{"formula": "YbPdTl", "sg": "P6̄2m, No. 189", "xc": "DFT (PBEsol)", "twice the first moment of the Eliashberg function α²F(ω) [meV²]": 25, "Allen–Dynes logarithmic average frequency [meV]": 7.9}
{"formula": "BaAu", "sg": "Pnma, No. 62", "xc": "DFT (PBEsol)", "twice the first moment of the Eliashberg function α²F(ω) [meV²]": 21, "Allen–Dynes logarithmic average frequency [meV]": 6.8}